Calculated properties

With HSE06, we obtain for monoclinic Al1 Nb1 O4 (#4) a calculated min. direct gap of 4.214 eV.